With r2SCAN, we obtain for GaPt2YSi (P4/nmm, tetragonal) a lattice parameter a of 4.169 Å, a lattice constant c of 10.19 Å, a volumetric mass density of 10.81 g/cc, an average nearest-neighbour interatomic distance of 2.558 Å and a shortest interatomic distance of 2.320 Å.
With r2SCAN, we obtain for VNiNa2F7 (Imma, orthorhombic) (remark: not the ground state) a lattice parameter a of 7.207 Å, a b of 10.27 Å and a lattice constant c of 7.404 Å.
With PBEsol, we obtain for a film, in (110) orientation, of Mo2Ti (film thickness ~11 Å) a lattice parameter a of 4.403 Å, a b of 9.484 Å, an average nearest-neighbour interatomic distance of 2.624 Å and an out-of-plane distance between the outermost atoms of 8.670 Å.
With PBEsol, we obtain for MnPd2Te4 (I41/amd, tetragonal) a lattice parameter a of 7.832 Å and a lattice constant c of 11.06 Å.
With r2SCAN+D3(BJ), we obtain for vanadium at the Hf position (site 1 of 2) in Ti2Hf2S5Se3 (P3m1, trigonal) (sublattice concentration 1/8) a lattice parameter a of 3.551 Å, a lattice constant c of 23.61 Å, an average bond length at the dopant site (6 nearest neighbors) of 2.488 Å and a volume change per atom of -1.349 %.
With r2SCAN, we obtain for an atomically thin sheet of BiSbSeTe2 a lattice parameter a of 4.264 Å and an out-of-plane distance between the outermost atoms of 7.147 Å.
Calculations on Mo substituting for Cd in CdCN2 (R-3m) (1 in 8) with r2SCAN yield a lattice parameter a of 3.514 Å, a lattice constant c of 14.60 Å, an average bond length at the dopant site (6 nearest neighbors) of 2.205 Å and a volume change per atom of -1.501 %.
Calculations on Se at the O position in scheelite-type VLuO4 (x_Se = 6.25%) with HSE06 yield a lattice parameter a of 5.079 Å, a lattice constant c of 11.32 Å, an average distance from the impurity site to its closest neighbour of 2.251 Å and a volume change per atom of 6.863 %.
Calculations on Cd at the Zn position in ZnMgSr (P-6m2, hexagonal) (sublattice concentration 1/12) with r2SCAN yield a lattice parameter a of 4.862 Å, a lattice constant c of 4.324 Å, an average bond length at the dopant site (3 nearest neighbors) of 2.881 Å and a volume change per atom of 0.680 %.
With r2SCAN, we obtain for Co at the Cu position in Cu4Ag (C2/m, monoclinic) (sublattice concentration 1/24) a lattice parameter a of 8.270 Å, a b of 3.693 Å, a lattice constant c of 5.850 Å, an average bond length at the dopant site (12 nearest neighbors) of 2.614 Å and a volume change per atom of 0.146 %.
Calculations on N at the As position in ordered InAs0.5Sb0.5 (P4/nmm, tetragonal) (sublattice concentration 1/8) with r2SCAN yield a lattice parameter a of 5.711 Å, a lattice constant c of 6.466 Å, an average bond length at the dopant site (5 nearest neighbors) of 2.439 Å and a volume change per atom of -1.517 %.
With r2SCAN, we obtain for Ga at the Hg position in ordered Mg0.25Hg0.75Te (P-43m, cubic) (sublattice concentration 1/12) a lattice parameter a of 6.540 Å, an average bond length at the dopant site (4 nearest neighbors) of 2.681 Å and a volume change per atom of -0.186 %.
Calculations on P at the N position (site 2 of 3) in VBa2N3 (Cmce, orthorhombic) (sublattice concentration 1/12) with r2SCAN yield a lattice parameter a of 5.931 Å, a b of 11.85 Å, a lattice constant c of 13.31 Å, an average distance from the impurity site to its closest neighbour of 2.265 Å and a volume change per atom of 5.638 %.
With HSE06, we obtain for Te at the S position (site 1 of 5) in Cu2Ba3Cs2Sb2S10 (P-1, triclinic) (sublattice concentration 1/20) a lattice parameter a of 7.520 Å, a b of 9.060 Å, a lattice constant c of 9.531 Å, an average bond length at the dopant site (3 nearest neighbors) of 2.708 Å and a volume change per atom of 2.029 %.
Calculations on Sn substituting for Bi in GeBiTe3 (P-31m) (1 in 6) with r2SCAN+D3(BJ) yield a lattice parameter a of 7.333 Å, a lattice constant c of 7.368 Å, an average bond length at the dopant site (6 nearest neighbors) of 3.121 Å and a volume change per atom of -1.787 %.
With r2SCAN, we obtain for Y3NO3 (R-3m, rhombohedral) a lattice parameter a of 6.791 Å and a lattice constant c of 16.54 Å.
Calculations on CsSnTe2S (P-1) with r2SCAN yield a lattice parameter a of 7.336 Å, a b of 8.146 Å and a lattice constant c of 8.339 Å.
With r2SCAN+D3(BJ), we obtain for ordered ZrSe0.5Te1.5 (P-3m1, trigonal) a lattice parameter a of 7.848 Å, a lattice constant c of 6.687 Å, a volumetric mass density of 5.999 g/cc, an average nearest-neighbour interatomic distance of 2.817 Å and an average interlayer distance d of 6.687 Å.
With PBEsol, we obtain for Bi5Sn2Ba4 (P-1, triclinic) a lattice parameter a of 5.049 Å, a b of 8.160 Å and a lattice constant c of 9.789 Å.
Calculations on Pt at the Ir position in IrGe4 (P3121, trigonal) (sublattice concentration 1/6) with r2SCAN yield a lattice parameter a of 6.240 Å, a lattice constant c of 7.816 Å, an average bond length at the dopant site (8 nearest neighbors) of 2.607 Å and a volume change per atom of 0.374 %.
Calculations on Pb2GeBr6 (P-31m, trigonal) with r2SCAN+rVV10 yield a lattice parameter a of 7.377 Å, a lattice constant c of 6.367 Å, a volumetric mass density of 5.349 g/cc, an average nearest-neighbour interatomic distance of 2.879 Å and a mean separation ⟨d⟩ between lead and its 6 closest neighbors of 3.035 Å.
With r2SCAN, we obtain for Ag substituting for Mg (site 1 of 2) in Mg2HgTe3 (Cc) (8.33% Ag) a lattice parameter a of 7.928 Å, a b of 13.77 Å, a lattice constant c of 7.963 Å, an average bond length at the dopant site (4 nearest neighbors) of 2.778 Å and a volume change per atom of -0.352 %.
Calculations on Li at the Ni position (site 2 of 2) in Ni4CoFe5 (P4/mmm, tetragonal) (x_Li = 12.5%) with PBEsol yield a lattice parameter a of 2.470 Å, a lattice constant c of 17.72 Å, an average bond length at the dopant site (12 nearest neighbors) of 2.499 Å and a volume change per atom of 0.429 %.
With r2SCAN+D3(BJ), we obtain for Bi2CN17 (P1, triclinic) (pair in the middle configuration) a lattice parameter a of 7.518 Å, a b of 8.819 Å, a lattice constant c of 10.01 Å and a closest separation of the C atom pair of 2.468 Å.